First-principles data

We ran r2SCAN on IrCuZnGa (I-4m2) and found that its average volume per atom is 13 Å3/atom.
We ran MACE-MPA-0 (machine-learned potential) on Zn₅Pt₆Mn (Cmmm) (remark: not the ground state) and found that its average volume per atom is 15 Å3/atom.
We ran r2SCAN on neutral interstitial Li (Liᵢ) in lanthanum cobalt oxide (R-3c) (40 atoms per supercell, pure elements as reference) (remark: doubtful: the cells may be in different spin or electronic states, so their differences needn't come from the stated change) and found that its energy of formation is 0.7 eV.
When Bi replacing Te (Bi_Te) (site 5 of 10) in WTa₄Te₁₀ (Cm) (1 out of 30) is calculated with HSE06 (remark: doubtful: it includes the strain energy of another functional's geometry), the substitution energy E_sub is 1.6 eV.
When a (100)-oriented surface of TaZrAlO₆ (P4₂nm) (9.3 Å thick film) is calculated with LDA, the ionisation energy is 7.8 eV.
We ran MN12-SX on ZnHg₂Cd₃Te₆ (P1) and found that its calculated width of the largest electronic gap close to EF is 1.072 eV and its calculated electronic gap between occupied and empty levels is 1.072 eV.
When a (010)-oriented surface of SnIr₂Sr₂ (C2/c) (9.1 Å thick film) is calculated with PBEsol, the density of electronic states g(E) within roughly 0.2 eV on either side of the Fermi level is 0.571 states/eV per atom.
We ran PBEsol on spinel MgSc2Se4 (Fd-3m) and found that its average volume per atom is 24 Å3/atom.
We ran HSE06 on a (11-20)-oriented surface of CuCo (R-3m) (6.2 Å thick film) and found that its work function is 4.2 eV.
We ran rVV10 on P substituting for As (3-fold site) in As3Se2 (R-3m) (1 in 21) and found that its substitution energy E_sub is 0.2 eV.
We ran HSE06@PBE on a (11-20)-oriented surface of ordered CdS₀.₅Se₀.₅ (P3m1) (6.3 Å thick film) and found that its ionisation energy is 6.5 eV.
We ran r2SCAN on neutral interstitial O (Oᵢ) in Pd₆ScSb (P4/mmm) (32 atoms per supercell, pure elements as reference) and found that its energy of formation is 0.1 eV.
When InSbS (Cm) is calculated with r2SCAN+D3(BJ), the reciprocal of the direction-averaged inverse hole effective mass is 0.498 mₑ.
When a (11-20) film of W2C (about 10 Å thick, with Mo for the outermost W) is calculated with HSE06, the calculated VBM–CBM gap is 0.0 eV.
When Ag₂CuAu₂Ni₄ (C2/m) is calculated with MACE-MPA-0 (machine-learned potential), the average volume per atom is 14 Å3/atom.
When Al₄ScAs₃Se₃ (Pmm2) is calculated with PBEsol (remark: doubtful), the orientationally averaged electronic relative permittivity εr,∞ is 7.891 and the mean long-wavelength refractive index is 2.809.
When Tl₃Cs₂I₅ (C2/m) is calculated with PET-MAD-S 1.6+D3(BJ) (machine-learned potential), the bulk modulus B is 12 GPa.
When AuAgCs₆O₂ (P-6m2) is calculated with PBEsol, the formation energy per atom is -0.7 eV per atom.
We ran HSEsol on a (110)-oriented surface of IrTaHf₂ (P4/mmm) (4.6 Å thick film) and found that its work function is 4.1 eV.
We ran PBEsol on Cu₂Co₂MoNb₃ (P4mm) and found that its density of electronic states g(E) within roughly 0.4 eV on either side of the Fermi level is 0.984 states/eV per atom.
When a (010)-oriented surface of InBi₂S₄Cl (C2/m) (5.8 Å thick film) is calculated with r2SCAN+rVV10 (remark: doubtful: it includes the strain energy of another functional's geometry), the specific surface energy is 0.7 J m-2.
We ran WC on Sn replacing Bi (Sn_Bi) in bismuth orthotantalate (Pnc2) (1 out of 4) and found that its net magnetic moment of the simulation cell (spin only) is 0.999 μ_B and its highest spin moment of any atom is 0.268 μ_B.
When a (11-20)-oriented surface of Ga₄CuNi₂Y (R-3m) (4.1 Å thick film) is calculated with HSE06, the work function is 4.4 eV.
We ran HSE06 on sanmartinite (zinc tungsten oxide) and found that its calculated width of the largest electronic gap close to EF is 4.386 eV and its calculated electronic gap between occupied and empty levels is 4.386 eV.